First-principles data

Within r2SCAN, AgCu₂AsSO₃ (Cm) is found to have an average of the 4 shortest interatomic distances from the O site of 2.127 angstrom.
Ag₂ZnSnOTe₃ (Cm) was studied in PBEsol, where its average of the 4 shortest interatomic distances from the O site equals 2.160 angstrom.